DFT results

According to PBEsol on rescaled r2SCAN geometries, an unsupported Ø 0.79 nm nanowire with [110] axial orientation, made of OsSi (Pm3̄m) (16 atoms/cell, cell formula Os₈Si₈) has a N(EF) of 0.900 states/(eV atom).

At the r2SCAN on PBEsol geometries level, N atoms randomly occupying interstitial sites in Mo₃Si (Pm3̄n) (defect-to-lattice-site ratio 6.2:100) shows a N(EF) of 0.48 states/(eV atom).